DFT results

Within r2SCAN meta-GGA, the 12 O atoms (those within 4 Å of the defect) at an O vacancy (charge +2; the missing O was bonded to 1 In, 2 Ga and 1 Zn; nearest metals In at 2.3 Å, Zn at 2.3 Å, Ga at 2.4 Å, Ga at 2.7 Å and Ga at 2.9 Å) in amorphous InGaZnO₄ (remark: not checked against measurements; a learned potential made the glass; includes a lasting rearrangement of the glass; without the cell's charged background, about 0.2 eV higher per unit of positive charge) is found to have an average initial-state O 1s core-level binding energy shift relative to the same atoms in the defect-free structure of 0.06 eV.